Computed values

Dicarbonyl(methylcyclopentadienyl)(nitrosyl)molybdenum adsorbed on a full inhibitor layer of (dimethylamino)trimethylsilane (bound by SiMe3(NMe2) + H* → SiC3H9* + C2H7N; 2.7 per nm²) on amorphous Al2O3 with 7.2 OH per nm² (1.11 nm² cell) was studied in transition-state theory on rev-vdW-DF2//r2SCAN+rVV10 (remark: not checked against measurements; one patch of a glass that a learned potential made; the slab has a lower form; with estimated vibrations), where its kB T² d ln k_des/dT for molecular desorption at 250 °C equals 0.54 eV, its log10[k_des,mol (s⁻¹)] at 150 °C equals 11.5 and its log10[k_des,mol (s⁻¹)] at 250 °C equals 12.7. Within ωB97M-V//ωB97X-D3(BJ), the gas-phase dissociation Ru(cod)(CO)3⁻ (rearranged) → Ru(cod)(CO)2⁻ + CO (cod: 1,5-cyclooctadiene) (remark: not checked against measurements) is found to have an E_diss at 0 K of 0.62 eV. AlN(0001), with OH on three in four of the top Al atoms and H2O on the rest was studied in r2SCAN+rVV10 (remark: the slab has an unscreened polarization field; the surface is metastable, as it has a lower form; a thin slab's edges, which may be those of its other face), where its valence band maximum relative to vacuum equals -6.90 eV. The etch step HCl(g) → Cl (on 1 Hf) + H (on 1 O) (HCl splitting its H-Cl bond, starting over Hf and O) on amorphous HfO2 (6.7 F nm⁻²) (1.19 nm² cell) was studied in RPBE//r2SCAN+rVV10 (remark: not checked against measurements; one patch of a glass that a learned potential made; the surface is metastable, as it has a lower form), where its adsorption energy before reaction (negative if bound) equals 0.01 eV and its E(product) − E(separated reactants) equals -0.42 eV. The reaction HBr(g) → Br(surface) + 1/2 H2(g) on initially clean Ru(0001) after adsorption of 11.9 Br atoms per nm² (0.76 nm² cell) was studied in rev-vdW-DF2//r2SCAN+rVV10 (remark: r2SCAN+rVV10 missed its lab check; a rebuilt layer, which a real surface needn't reach), where its average reaction energy from zero to this coverage equals -0.95 eV. A C atom (bonded to 2 H, C and Zn, and to Ru of the surface; one of 2 alike) of intact adsorbed ZnEt2 on pristine RuAl(110) (coverage 1.00 per nm²) was studied in r2SCAN+rVV10 (remark: at best metastable, as a reacted form is lower), where its shortest C–H bond length equals 1.10 angstrom, its length of the longest carbon–hydrogen bond equals 1.13 angstrom, its bond length d(C-C) equals 1.53 angstrom, its C–Zn bond length equals 2.01 angstrom, its C–Ru(surf) bond length equals 2.46 angstrom and its perpendicular height above the outermost heavy atom of the adsorbate-free substrate equals 2.6 angstrom. Within DFT-HSE06, Y on Si's site in α-Si3N4 (P31c) (on the 6c site with 4 N neighbours at a mean 1.74 Å) is found to have a nearest-neighbour Y–N distance, charge state -1 of 2.08 angstrom and a distance of the Y atom from the lattice site, charge -1 of 0.19 angstrom. Within RPBE//r2SCAN+rVV10, the reaction OH(surface) + HCl(g) → Cl(surface) + H2O(g) on one-OH-one-H-per-dimer Si(100)-(2×1) with all OH on the same side of the row, after 3.4 nm⁻² of the OH is displaced by Cl (1.18 nm² cell) (remark: r2SCAN+rVV10 missed its lab check on metals) is found to have an average reaction energy from zero to this coverage of -0.18 eV and a mean energy of reaction for raising the coverage from 2.5 per nm² to this value of -0.17 eV. Within HSEsol, the lithium–vacancy complex (Li_Mg–V_Mg) in B1 MgO (in its lowest form at each charge) (remark: the supercell may bias an open shell's anisotropy; not checked against measurements) is found to have a minimum dE_f/dε over defect orientations for biaxial tensile strain in the (001) plane, q = -1, EF at the VBM of -31 meV/%, an upper bound over defect orientations of the formation energy change per unit tensile biaxial strain in the (001) plane, charge -1, Fermi level at VBM of -20 meV/%, a strain sensitivity of the defect formation energy under [110] uniaxial tensile stress, signed minimum over orientations (q = -1, Fermi level at VBM) of -18 meV/% and a maximum strain derivative of the defect formation energy over orientations, uniaxial tension along [110], charge state -1, Fermi level at the VBM of -1 meV/%. Within r2SCAN on r2SCAN+rVV10 geometries, Sc_Ga–O_N pair at the 180° (21-30) domain wall in wurtzite GaN (an IDB* with a kink every 2½ cells, whose step moves those kinks, charge +1, defect at (0.333, 0.667, 0) and (0.333, 0.667, -0.5) of the non-polar parent's cell, one defect per 87 Å² of wall) (remark: not checked against measurements; uncorrected for its images' field, which can attract the wall) is found to have a defect-to-DW binding energy (positive means attraction) of 0.091 eV and an unsigned energy difference of the defect between the two domains of 0.299 eV. Within PBE0-D3(BJ)//ωB97X-D3(BJ), the gas-phase dissociative ionization e⁻ + RuO2Br → RuOBr + O⁺ + 2 e⁻ (remark: not checked against measurements; a ground state's spin is unsure) is found to have a thermodynamic energy threshold E_thr at 0 K of 18.56 eV. Within r2SCAN+rVV10, the band of the bend of OH bonded to Hf and Si (mixed with the torsion of OH bonded to Si; the lower in wavenumber of 2 such; one mode per cell) at the reacting site before the step O-H* + (O)2HfCl2* → (O)3HfCl* + HCl (earlier: HfCl4 binds at O-H and loses Cl as HCl, then the grafted group loses Cl as HCl to another O-H) on OH-terminated amorphous SiO2 (4.1 OH nm⁻²) (1.5 nm² cell) (remark: not checked against measurements; one small patch, and a learned potential made the glass; less sure, as it couples to atoms that were held) is found to have a per-cell infrared absorption intensity for light polarized normal to the surface of 19 km/mol. substitutional Ru on one Al site 4.0 Å below the Al-terminated Al3Ti(110) surface was studied in r2SCAN+rVV10 on rescaled rev-vdW-DF2 geometries (remark: the same calculation in rev-vdW-DF2 missed its lab check on pure metals), where its substitution energy E_sub (Ru on the Al site, elemental solid reference states) equals 0.81 eV. Within r2SCAN with spin–orbit coupling + Boltzmann transport with a constant mean free path, C14 Laves phase YRe2 (r2SCAN structure) (remark: not checked against measurements) is found to have a three-axis-averaged transverse orbital Δρ/ρ(0) at Bℓ = 100 T nm (ℓ the mean free path) of 1.6 %, a three-axis-averaged transverse orbital Δρ/ρ(0) at Bℓ = 1000 T nm (ℓ the mean free path) of 39 %, a longitudinal orbital MR ratio [ρ(B) − ρ(0)]/ρ(0) at Bℓ = 100 T nm, three-axis mean of 0.35 % and a longitudinal orbital MR ratio [ρ(B) − ρ(0)]/ρ(0) at Bℓ = 1000 T nm, three-axis mean of 7.4 %. Within DFT-PBEsol, randomly placed H atoms on C sites in TaC (tantalum carbide) (Fm-3m, cubic) (5.8 per 100 lattice sites, or 12% of the C sites) is found to have an rms displacement u_rms of atoms from their lattice sites of 0.04 angstrom and a largest principal strain against the perfect crystal at equal volume (in any cell, uncertain by up to 2 points) of 0.1 %. An O atom (bonded to 4 In; 3.46 Å from the defect) at interstitial H (charge +1; as a hydroxyl; nearest metals In at 2.6 Å, In at 2.6 Å, Ga at 2.8 Å, In at 2.8 Å and In at 3.2 Å) in amorphous oxide of In and Ga in the atomic ratio 3:1 was studied in HSE06 on r2SCAN geometries (remark: such values missed their lab check; a learned potential made the glass; includes a lasting rearrangement of the glass), where its electric quadrupole coupling constant C_Q of the O-17 nucleus equals 2.01 MHz. Within DFT-HSE06, Cu on Si's site in zinc-blende SiGe (F-43m) (an ordered alloy, charge -2, spin 1/2, about Cs symmetry, nucleus: Cu with 4 Ge at 2.32 to 2.36 Å, part of the defect, 2.36 Å from the atom with the most spin) (remark: transition-metal guests' couplings missed their lab check; the orbital term is left out, and may be large) is found to have a ⁶³Cu anisotropic HFCC T with A∥ = A_iso + 2T of 58.3 MHz. Within optB88-vdW//rev-vdW-DF2, Al(iPr-amd)I adsorbed on Al-terminated θ-CuAl2(001) (iPr-amd: N,N'-diisopropylacetamidinate) (remark: the same calculation in rev-vdW-DF2 missed its lab check) is found to have a reaction energy of formation from solid aluminum and the gases CH4, NH3, HI and H2 of 2.76 eV. Within LAK on r2SCAN geometries, GaAs (space group F-43m) doped with 8.1×10²⁰ cm⁻³ S occupying 3.7% of the As sublattice (periodic array of neutral dopants, at the undoped r2SCAN lattice, no spin-orbit coupling) (remark: not checked against measurements; the Fermi level is uncertain; the sampled k-points may miss some valleys) is found to have an EF relative to the CB edge of 0.805 eV. Within DFT-r2SCAN, Ti_W substitutional defect in amorphous WSi2 (mean over sites) (remark: not checked against measurements; a learned potential made the glass) is found to have an E_f of the substitutional defect relative to bulk Ti and bulk W of -1.03 eV. Within r2SCAN+rVV10, one tungsten atom on an unsupported 1T-phase HfS2 monolayer with one sulfur vacancy on the upper side (remark: not checked against measurements; assumes that the spin changes freely) is found to have a penetration barrier from above, relative to the landing site of 2.10 eV and a crossing barrier from the lower face to the upper face, with the landed adatom as initial state of 2.30 eV. Within ωB97X-D3(BJ), the gas-phase abstraction TaCl5 + CH3 → TaCl4 + CH3Cl is found to have an entropy of activation at 298 K and 1 bar (doublet pathway, from separated reactants) of -124.7 J/(mol K) and a ΔZPE‡ (doublet, relative to separated reactants) of 11.3 kJ mol⁻¹. NiCl2 on the mixed nickel/silicon-terminated NiSi (111) surface was studied in optB88-vdW//rev-vdW-DF2 (remark: the same calculation in rev-vdW-DF2 missed its lab check on binding energies), where its harmonic-oscillator adsorption free energy at 10 Pa, 200 °C equals -2.72 eV, its harmonic-oscillator adsorption free energy at 10 Pa, 300 °C equals -2.46 eV and its harmonic-oscillator adsorption free energy at 10 Pa, 400 °C equals -2.20 eV. Within DFT-r2SCAN, the O2 interstitial in amorphous Ga-Zn oxide with a cation ratio of Ga:Zn = 1:5 (charge -2, as a peroxide ion, with O bonded to Zn at 2.00 Å, Zn at 2.01 Å, and O bonded to Zn at 2.03 Å, Zn at 2.04 Å, Zn at 2.18 Å) (remark: a learned potential made the glass) is found to have a length of the O-O bond of 1.488 angstrom, a wavenumber of the highest harmonic normal mode of the defect in a frozen host of 853 cm-1 and a mean atoms-in-molecules (AIM) charge of that oxygen of -0.70 e. Within r2SCAN with semicore states, an O atom (bonded to 1 In and 2 Ga at 1.85 to 2.10 Å) in amorphous InGaZnO_x (In/Ga/Zn molar ratio 2/2/1) (defect-free, quenched sample 3) (remark: such values missed their lab check; a learned potential made the glass) is found to have an electric quadrupole coupling constant C_Q of the O-17 nucleus of 5.42 MHz. Within harmonic transition-state theory on optB88-vdW//rev-vdW-DF2, COOH* → CO2* + H* on Mo(321) (remark: the same calculation in rev-vdW-DF2 missed its lab check on barriers) is found to have a log₁₀ of the forward rate constant kf (s⁻¹) at 200 °C of 7.7, a log₁₀ of the forward rate constant kf (s⁻¹) at 300 °C of 8.6, a log₁₀ of the forward rate constant kf (s⁻¹) at 400 °C of 9.2 and a base-10 logarithm of the per-site reverse rate constant in s⁻¹ at 300 °C and unit coverages of -3.1. Within ωB97M-V without VV10//ωB97X-D3(BJ), gaseous W(OMe)4 (name: tetramethoxotungsten) (remark: not checked against measurements) is found to have an α_iso (static, electronic) of 18.2 Å³. The reaction C5H4N* + H2O → pyridine + OH* at a full inhibitor layer of pyridine (bound by pyridine → C5H4N* + ½ H2; 4.5 per nm²) on bare TiN(100) (1.78 nm² cell, gas at 10 Pa) was studied in transition-state theory on optB88-vdW//r2SCAN+rVV10 (remark: r2SCAN+rVV10 missed its lab check on layers' densities and losses), where its Arrhenius Ea of the reaction from the adsorbed state at 250 °C equals 0.16 eV, its log k (base 10, k in s⁻¹) for the surface reaction from the adsorbed state at 250 °C equals 11.3, its log10 of the back-reaction rate constant in s⁻¹ at 250 °C equals 3.2, its EA (Arrhenius) for volatile product desorption at 250 °C equals 1.14 eV, its log10 of the first-order rate constant for desorption of the gaseous product in s⁻¹ at 250 °C equals 6.8 and its log10 of the probability of reaction per gas-surface collision at 250 °C equals 0.0. a pair of neutral H and Cu atoms in vacuum (lowest electronic state found, relative to the separate atoms) was studied in scalar-relativistic PBE0 (remark: not checked against measurements), where its energy relative to the separated atoms at R = 0.05 Å equals 5742.4 eV, its energy relative to the separated atoms at R = 0.07 Å equals 3616.4 eV, its energy relative to the separated atoms at R = 0.1 Å equals 2130.2 eV, its energy relative to the separated atoms at R = 0.125 Å equals 1496.3 eV, its energy relative to the separated atoms at R = 0.15 Å equals 1101.8 eV and its energy relative to the separated atoms at R = 0.2 Å equals 644.8 eV. A Zn atom (neighbours O at 1.94, 1.97, 1.99 and 2.02 Å; nearest metal Ga at 2.86 Å; 2.21 Å from the defect) at interstitial H (charge +1; as a hydroxyl; nearest metals Zn at 2.2 Å, Zn at 2.4 Å, Zn at 2.4 Å, Ga at 2.6 Å and Zn at 2.8 Å) in amorphous In-Ga-Zn oxide (In:Ga:Zn = 1:3:6) was studied in r2SCAN ΔSCF (remark: not checked against measurements; a learned potential made the glass; includes a lasting rearrangement of the glass; without the cell's charged background, about 0.2 eV higher per unit of positive charge), where its Zn 2p core-level shift (CLS) from the mean Zn binding energy in the pristine film equals 0.56 eV. gaseous Ru(cod)(CO) (name: carbonyl(1,5-cyclooctadiene)ruthenium) was studied in ωB97M-V without VV10//ωB97X-D3(BJ) (remark: not checked against measurements), where its α_iso (static, electronic) equals 21.3 Å³. Within scalar-relativistic r2SCAN, a pair of neutral Ca and Cd atoms in vacuum (lowest electronic state found, spin-unrestricted) is found to have a ⟨S^2⟩ at 1.2 Å separation of 2.02, a ⟨S^2⟩ at 1.3 Å separation of 2.01, a ⟨S^2⟩ at 1.4 Å separation of 2.01, a ⟨S^2⟩ at 1.5 Å separation of 2.01, a ⟨S^2⟩ at 1.6 Å separation of 2.01 and a ⟨S^2⟩ at 1.8 Å separation of 2.01.